{"compound": "amorphous SiO2 with a surface OH density of 4.1 nm⁻²", "system": "Cl atom (in ClSi; bonded to Si) of the adsorbed product of the step O-H* + (O)2SiCl2* → (O)3SiCl* + HCl (earlier: SiCl4 binds at O-H and loses Cl as HCl, then the grafted group loses Cl as HCl to another O-H), areal coverage of 0.69 per square nanometer", "method": "r2SCAN ΔSCF on r2SCAN+rVV10 geometries", "remark": "not checked against measurements; one small patch, and a learned potential made the glass; the surface is metastable, as it has a lower form; the product may have lower forms", "E_B(Cl 2p3/2) − E_B(Cl 2p3/2, Cl bonded to Si in SiCl4 gas) [eV]": -0.93, "initial-state contribution to the Cl 2p3/2 core-level shift relative to Cl bonded to Si in gas-phase SiCl4 [eV]": -0.44, "screening contribution to the Cl 2p3/2 binding energy shift with respect to Cl bound to Si in gaseous SiCl4 [eV]": -0.49}
{"compound": "amorphous Al2O3 with 7.2 OH per nm²", "system": "Cl atom (bonded to Mo; accepting 2 H bonds from O; one of 4 alike) of intact adsorbed MoOCl4, coverage 0.90 per nm²", "method": "r2SCAN ΔSCF on r2SCAN+rVV10 geometries", "remark": "not checked against measurements; one small patch, and a learned potential made the glass; the surface is metastable, as it has a lower form; less sure, as electrons probably drifted into a level that the hole pulls down", "E_B(Cl 2p3/2) − E_B(Cl 2p3/2, Cl bonded to Mo in MoOCl4 gas) [eV]": -1.61, "screening contribution to the Cl 2p3/2 binding energy shift with respect to Cl bound to Mo in gaseous MoOCl4 [eV]": -0.82}
{"compound": "uncovered (0001) face of ruthenium", "system": "Cl atom (bonded to 3 Ru of the surface; one of 3 alike) of reacted MoOCl4 (split into ClMoO (on Ru) and 3 × Cl (on Ru)), areal coverage of 0.99 per square nanometer", "method": "RPBE ΔSCF on r2SCAN+rVV10 geometries", "remark": "not checked against measurements; other products may be lower", "Cl 2p3/2 CLS vs. Mo-bonded Cl in gas-phase MoOCl4 (WF of the adsorbate-free surface added) [eV]": -1.91}
{"compound": "H–Si(111) (one Si–H bond per top-layer atom)", "system": "Cl atom (in ClMoO2; bonded to Mo) of the adsorbed product of the step Si-H* + MoO2Cl2 → Si-MoO2Cl* + HCl, areal coverage of 0.87 per square nanometer", "method": "r2SCAN ΔSCF on r2SCAN+rVV10 geometries", "remark": "not checked against measurements; the product may have lower forms; less sure, as electrons probably drifted into a level that the hole pulls down", "E_B(Cl 2p3/2) − E_B(Cl 2p3/2, Cl bonded to Mo in MoO2Cl2 gas) [eV]": -2.43, "screening contribution to the Cl 2p3/2 binding energy shift with respect to Cl bound to Mo in gaseous MoO2Cl2 [eV]": -1.83}
{"compound": "Ir(111), with a quarter layer of O in fcc hollows (2×2)", "system": "Cl atom (bonded to Si) of intact adsorbed SiHCl3, coverage 0.98 per nm²", "method": "RPBE ΔSCF on r2SCAN+rVV10 geometries", "remark": "not checked against measurements; partly dissociated, with a bond stretched by over 18%; at best metastable, as a reacted form is lower", "Cl 2p3/2 CLS vs. Si-bonded Cl in gas-phase SiHCl3 (WF of the adsorbate-free surface added) [eV]": -3.12}
{"compound": "amorphous HfO2 with a surface OH density of 6.7 nm⁻²", "system": "Cl atom (bonded to Ti, and to Hf of the surface) of intact adsorbed TiCl4, areal coverage of 0.84 per square nanometer", "method": "PBEsol ΔSCF on r2SCAN+rVV10 geometries", "remark": "not checked against measurements; one small patch, and a learned potential made the glass; a bond of the surface opens", "E_B(Cl 2p3/2) − E_B(Cl 2p3/2, Cl bonded to Ti in TiCl4 gas) [eV]": -2.87}